DFT results

formula & space group & case & functional & remark & result \\
\hline
intermediate in the aqueous cleavage of the Si-O bond of Si(OH)3-OSO2OH (a cluster model of SiO2 in sulfuric acid) by OH⁻ & - & 3 further explicit waters, etchant at 1 mol/L, associative path; at this point: adduct & B3LYP-D4/C-PCM & - & r(Si–O_leaving) 1.821 Å \\
GaN:O in the held-flat layered hexagonal structure, O on 6.25% of anion sites, compensating cation vacancies on 2.08% of cation sites & - & unstrained Ga47N45O3 supercell & r2SCAN+rVV10 & not checked against measurements & cell length a 3.304 Å; c-axis lattice constant 4.674 Å \\
layer of NH2 adsorbed on the silicon-terminated (210) face of TiSi (indexed with b < c < a) & - & 0.97 nm² of surface per periodic cell & rev-vdW-DF2 & - & Φ at 8.2 adsorbates per nm² 2.77 eV; adsorbate Bader charge, averaged over the adlayer, at 8.2 adsorbates/nm² -0.67 e; Φ at 12.3 adsorbates per nm² 2.46 eV; adsorbate Bader charge, averaged over the adlayer, at 12.3 adsorbates/nm² -0.70 e; Φ at 13.3 adsorbates per nm² 2.54 eV; adsorbate Bader charge, averaged over the adlayer, at 13.3 adsorbates/nm² -0.70 e \\
4H-silicon carbide & P63mc & Cl diffusing interstitially, path: the lowest for long-range travel within one plane, charge +1 & PBEsol & not checked against measurements & lowest principal component of the activation elastic dipole tensor, transition state minus the orientation average of the ground state (positive if the crystal expands) -18.3 eV; intermediate principal value of the saddle-point elastic dipole tensor relative to the orientation-averaged ground state (positive = expansive) 4.0 eV; highest principal value of the activation elastic dipole tensor (saddle point minus orientation-averaged ground state, positive for expansion) 23.4 eV \\
H-capped Si(110) with H bonded 1:1 to the top-layer Si atoms & - & C atom (in C2H5; bonded to 3 H and C) of reacted C2H4 (turned into C2H5 (with H from the slab, on Si)), coverage = 0.80/nm2 & PBEsol ΔSCF on r2SCAN+rVV10 geometries & other products may be lower & binding energy Eb of the carbon 1s level with respect to the vacuum level of the surface without adsorbates (calibrated to one measured line) 289.42 eV \\
dissociation of Mo(H2O)(NH2)* into Mo(NH2)* and H2O* on Mo/N-terminated β-Mo2N(001) & - & - & RPBE//rev-vdW-DF2 & this method puts whole depositions too far uphill & reaction energy with each species adsorbed separately 0.37 eV \\
CH3CH2CH3 on the Si-terminated C49-TiSi2(021) surface (a < c < b) & - & - & optB88-vdW//rev-vdW-DF2 & the same calculation in rev-vdW-DF2 missed its lab check & binding energy to the surface (negative if bound) -0.35 eV; formation energy with CH4(g) and H2(g) as reference states 0.98 eV \\
amorphous AlF3 & - & reaction AlI3* → Al vacancy + AlI3(g) at a top Al atom (originally bonded to 5 F), 1.39 nm² cell & RPBE//r2SCAN+rVV10 & not checked against measurements; a state may be metastable; one site of one small amorphous model & energy required for desorption of the etch product 0.89 eV \\
α-quartz SiO2 & P3221 & interstitial O next to interstitial O, charge -1, spin 1/2, about C1 symmetry, nucleus: O with 1 O at 1.31 Å and 1 Si at 2.03 Å, part of the defect and with the most spin & r2SCAN on HSE06 geometries & the sign means little, as η is near 1 & CQ(¹⁷O) 13.6 MHz \\
wurtzite AlN with Lu on 8.33% of the cation sites & - & (0001) film at 0% biaxial strain, one quasi-random Al44Lu4N48 cell, single domain & r2SCAN+rVV10 & - & clamped-ion term e33^(0) -0.45 C/m²; internal-strain part of the piezoelectric stress constant e33 2.16 C/m²; unrelaxed-ion elastic constant C33 442 GPa \\
1T-PtSe2 monolayer, free-standing, with one top-side Se point vacancy and one Pd atom & - & adsorbed state for incidence from below & r2SCAN+rVV10 & - & q_Bader(Pd) 0.16 e; Pd magnetic moment (Hirshfeld) 0.00 Bohr magnetons; total magnetization 0 Bohr magnetons; r_min(Pd–Se) 2.33 Å; r_min(Pd–Pt) 2.66 Å \\
pre-reaction complex in the gas-phase reaction of Al(CH3)3 with Si(OH)(CH3)(OSiH3)2 to give Al(OSi(CH3)(OSiH3)2)(CH3)2 and CH4 & - & singlet; second reactant: a molecular model of a silanol beside a methyl; surface modeled: a low-k organosilicate & ωB97M-V//ωB97X-D3(BJ) & not checked against measurements & relative enthalpy ΔH at 298 K (isolated reactants taken as zero) -78.0 kJ/mol \\
tantalum disilicide & P6222 & oxygen on the silicon sublattice at the (0001) stacking fault, fault vector 1/6[2-1-10] & RPBE on r2SCAN geometries & not checked against measurements; a lower structure may be missing & segregation energy at the site closest to the fault plane (negative = bound) -0.014 eV; segregation energy at the lowest-energy site near the fault (negative = bound) -0.223 eV \\
amorphous In2O3 & - & O atom (neighbours In at 2.10 Å (which has 6 O), In at 2.11 Å (6 O), In at 2.13 Å (6 O)), pristine, quenched model 1, 1 eV broadening, energies calibrated against the measured ZnO peak & r2SCAN with half a core hole & not checked against measurements; a learned potential made the glass & O K-edge XAS peak cross-section (1st of 4 peaks) 1.04 Mb; peak absorption cross section at the oxygen K edge (2nd peak out of 4) 0.93 Mb; O K-edge absorption cross section at the 3rd of 4 peaks 0.72 Mb; cross section at the 4th of 4 maxima in the O K-edge XANES 0.79 Mb \\
a free-standing (001) film of 6 cation layers cut from polar orthorhombic (Pca21) ZrO2 & - & polar axis c, 1×2 cell, with 1 × (OH⁻ added on the positive face and H⁺ added on the negative face) per 53 Å² cell & one-shot HSE06 on r2SCAN+rVV10 orbitals and geometries & not checked against measurements; includes the effect of the field from its faces' net charge; rough, as the bare film leaves this phase & ΔE_rxn per pair of charges added to the faces (clean-slab reference, H2O consumed, exothermic if negative) -0.776 eV \\
a-Si3N4 slab terminated by NH2 (4.3 nm⁻²) and NH (4.3 nm⁻²) & - & reaction Mo(CO)6 → Mo(CO)5* + CO at a full inhibitor layer of pivalic acid (bound by tBuCOOH + NH2* → C5H9O2* + NH3; 3.4 per nm²), surface cell area 1.16 nm², p = 10 Pa & transition-state theory on optB88-vdW//r2SCAN+rVV10 & not checked against measurements; from a constrained structure, not a true saddle; its edge-sharing tetrahedra may be unusually reactive; one patch of a glass that a learned potential made; the final products' energy is unknown; the slab has a lower form; with estimated vibrations & log₁₀ of the net reaction rate per surface site (s⁻¹) at 150 °C, side reactions ignored -67.0; log₁₀ of the net reaction rate per surface site (s⁻¹) at 250 °C, side reactions ignored -54.3; log₁₀ of the net reaction rate per surface site (s⁻¹) at 350 °C, side reactions ignored -45.6 \\
amorphous In-Ga-Zn oxide (In:Ga:Zn = 1:3:2) & - & In atom (bonded to 6 O at 2.13 to 2.24 Å), defect-free, quenched sample 4 & LAK on r2SCAN geometries & such values missed their lab check, which had only other elements; a learned potential made the glass; the sign means little, as η is near 1 & ¹¹⁵In C_Q 142 MHz \\
gaseous GaCl(OiPr) & - & name: chloro(isopropoxo)gallium & ωB97X-D3(BJ) & - & zero-point energy 2.707 eV \\
InAs (F-43m) with Be on 3.12% of the In sites (5.6×10²⁰ cm⁻³) & - & periodic array of neutral dopants, at the undoped r2SCAN+rVV10 lattice, no spin-orbit coupling & HSE06 on r2SCAN geometries & not checked against measurements & doping-induced valence band edge shift (aligned at the host cores) 0.049 eV; Bloch spectral weight of the VB edge 98 %; beryllium character of the valence band edge 0.3 %; CBM energy of the doped crystal relative to the pristine CBM, after alignment at the host cores 0.064 eV; unfolded spectral weight of the conduction band minimum 100 %; Be share of the CB edge 1.1 % \\
gaseous SiFCl2I⁺ & - & doublet, cation of: dichlorofluoroiodosilane & ωB97X-D3(BJ) & - & spin population (Hirshfeld) of the fluorine atom 0.00; least positive Hirshfeld spin population of any chlorine atom 0.01; highest chlorine atomic spin population (Hirshfeld) 0.05; spin population (Hirshfeld) of the iodine atom 0.93 \\
ZnInGaO4 & R3m & Sb on In's site, ordered model, charge +2, no free-carrier scattering, 1e20 defects/cm³, averaged over directions & PBEsol (partly with r2SCAN force constants) + T-matrix and Boltzmann transport & the same calculation in r2SCAN missed its lab check on dopants that give free carriers; the defect's scattering is probably a little low; the real, disordered material conducts heat much less well & phonon thermal conductivity at 300 K with mean free paths limited to 20 nm by boundary scattering 5.03 W/(m K); phonon thermal conductivity at 300 K with mean free paths limited to 100 nm by boundary scattering 8.79 W/(m K); phonon thermal conductivity at 300 K with mean free paths limited to 1000 nm by boundary scattering 14.9 W/(m K) \\
surface reaction cyclo[CCCHCHCH]* → CCHCHCHC* over the Al/Co-terminated (110) plane of CoAl & - & - & harmonic transition-state theory on r2SCAN+rVV10//rev-vdW-DF2 & the same calculation in rev-vdW-DF2 missed its lab check on barriers; the energy of spin polarization is rev-vdW-DF2's; the slab's lower magnetic state isn't used & log10 kb(300 °C) in s⁻¹, backward reaction -2.5 \\
cobalt–strontium neutral-atom pair in isolation & - & head-on approach along the lowest potential curve found, at the stated c.m. energy & scalar-relativistic MP2 & not checked against measurements; far from CCSD(T), as second order isn't enough & r_min(E = 10 eV) 1.385 Å; r_min(E = 30 eV) 1.224 Å \\
N2⁺ + Co(CO)2(NO) + 2e⁻ fragmentation channel of gas-phase Co(CO)2(NO)(N2) under electron impact & - & - & B2GP-PLYP-D3(BJ)//ωB97X-D3(BJ) & not checked against measurements & 0 K thermochemical limit for the reaction 16.25 eV \\
AlSb & F-43m & interstitial H, charge -1, no free-carrier scattering, 1e20 defects/cm³ & HSE06 (partly with r2SCAN force constants) + T-matrix and Boltzmann transport & the same calculation in r2SCAN missed its lab check on dopants that give free carriers; the defect's scattering is probably a little low; rough, as an atom is too loosely held to be harmonic & κL reduction at 300 K 60 %; additional thermal resistivity at 300 K 22 m K/kW \\
NH2/H-terminated AlN(10-10), with one NH2 per surface Al and one H per surface N & - & reaction N-AlCl2* + NH3 → N-AlCl(NH2)* + HCl (co-reactant's ligand exchange; following N-H* + AlCl3 → N-AlCl2* + HCl; the grafted Al is bonded to one N and two NH2 of the surface), cell cross-section 0.93 nm² parallel to the surface & transition-state theory on RPBE//r2SCAN+rVV10 & r2SCAN+rVV10 missed its lab check on barriers; a higher saddle may lie on the way; the products lie above the transition state & log₁₀ of the rate of crossing the barrier from the gas, per free site, in s⁻¹, at p = 1 Torr and T = 100 °C -11.4; log₁₀ of the rate of crossing the barrier from the gas, per free site, in s⁻¹, at p = 1 Torr and T = 200 °C -8.6; log₁₀ of the rate of crossing the barrier from the gas, per free site, in s⁻¹, at p = 1 Torr and T = 300 °C -6.8; log₁₀ of the rate of crossing the barrier from the gas, per free site, in s⁻¹, at p = 1 Torr and T = 400 °C -5.5 \\
bare Mo(110) surface & - & surface Mo atom (bonded to 10 Mo, and to Al of the adsorbate; 0.1 Å below the adsorbate-free surface's top heavy atom) beside intact adsorbed AlCl3, coverage = 0.89/nm2 & r2SCAN on r2SCAN+rVV10 geometries & at best metastable, as a reacted form is lower & ground-state QTAIM charge of Mo -0.49 e; QTAIM charge of Mo in the presence of the core hole, including the hole's charge -0.95 e \\
pristine W(110) & - & reaction Hf(NMe2)4 → Hf(NMe2)3* + NMe2* (Hf(NMe2)4 = tetrakis(dimethylamido)hafnium) at a full inhibitor layer of hexanethiol (bound by HexSH → C6H13S* + ½ H2; 6.1 per nm²), less one molecule per cell,, surface cell area 1.48 nm², p = 10 Pa & transition-state theory on optB88-vdW//r2SCAN+rVV10 & not checked against measurements; from a constrained structure, not a true saddle; the final products' energy is unknown; the reference layer relaxed to a lower form; with estimated vibrations & log₁₀ of the net reaction rate per surface site (s⁻¹) at 150 °C, side reactions ignored -84.4; log₁₀ of the net reaction rate per surface site (s⁻¹) at 250 °C, side reactions ignored -69.6; log₁₀ of the net reaction rate per surface site (s⁻¹) at 350 °C, side reactions ignored -59.5 \\
the reaction Ir(EtCp)(chd)* + O* → Ir(cyclo[C(CHCH3)CHCHCHCH])(chd)* + OH* on Ir(211) & - & chd: 1,3-cyclohexadiene & rev-vdW-DF2 & - & d(C–H) at the transition state for the bond being cleaved 1.44 Å; H-O bond length in the transition state (forming bond) 1.15 Å; absolute value of the transition-state imaginary frequency, frozen slab 1164 1/cm; transition-state net Bader charge of the adsorbate -0.63 e; E_ZPE(TS) − E_ZPE(IS) -0.18 eV \\
fluorite calcium fluoride & - & Ru interstitial (Ru_i) & r2SCAN with HSE06 band edges & a lower state may be missing; an unsure finite-size correction & zero-phonon line energy E_ZPL for capture of an electron by the defect with charge +2 5.41 eV; Franck–Condon shift for electron capture at charge +2 2.12 eV; average vibrational quantum for electron capture by a centre of charge +2 53 meV; lower bound on the HR factor for electron capture at charge +2 40.0; classical ΔEb for nonradiative electron capture at charge +2 1.27 eV; 300 K emission peak width (FWHM) for capture of a CBM electron by the +2 charge state 0.90 eV \\
H2O adsorbed on amorphous Al2O3 with 7.2 OH per nm² & - & coverage 0.90 per nm², intact & rev-vdW-DF2//r2SCAN+rVV10 & not checked against measurements; one small patch, and a learned potential made the glass; the surface is metastable, as it has a lower form & ΔE_ads (negative means binding) -0.81 eV \\
amorphous In-Ga-Zn oxide (In:Ga:Zn = 2:1:1) & - & O atom (bonded to 1 In and 2 Ga; 2.84 Å from the defect) at an O vacancy (charge 0; the missing O was bonded to 1 In, 1 Ga and 1 Zn; nearest metals Ga at 1.5 Å, In at 1.7 Å, Zn at 2.0 Å, Ga at 3.1 Å and Zn at 3.5 Å) & r2SCAN & such values missed their lab check; a learned potential made the glass & ¹⁷O C_Q 5.56 MHz; ηQ 0.27 \\